Simulation summary

| Compound | Symmetry | Method | Formation energy [eV per atom] |
|---|---|---|---|
| CaAuIn | Pnma | r2SCAN | -0.8 |